{"formula": "tetragonal Co5H", "sg": "I4/m", "xc": "r²SCAN", "crystal density [g/cm^3]": 8.69, "energy relative to competing phases [meV/atom]": 67, "cohesive energy (E_coh) [eV atom⁻¹]": 4.26, "density of states at the Fermi level [per eV per atom]": 0.67}
{"formula": "rhombohedral MgZr2H6", "sg": "R-3m", "xc": "GGA-PBE", "net magnetic moment μ [μB per atom]": 0.00}